Simulation summary

PBEsol run on CuPbAsO4 in P-1, +0.75% biaxial strain in the (001) plane finished: lowest optical phonon at the zone centre (negative if imaginary) = 47.71 cm⁻¹, long-wavelength refractive index (mean over directions) = 2.190
PET-OMat-S (machine-learned potential) run on Ba2SrIn3Sn3H3 in R3 finished: volume = 26.5 Å³ per atom
PET-OMAD-S (machine-learned potential) run on InAl3N4 in P3m1 finished: mean lattice thermal conductivity at 300 K = 86.40 W/(m K), lattice thermal conductivity across the c axis at 300 K = 113.8 W/(m K), lattice thermal conductivity along the c axis at 300 K = 31.60 W/(m K), mean lattice thermal conductivity at 300 K with a single isotope of each element = 86.82 W/(m K)
HSE06 run on CaYC4 (calcium yttrium carbide) in Cmmm, [001] axis strained uniaxially by +1% finished: lowest optical phonon at the zone centre (negative if imaginary) = 99.29 cm⁻¹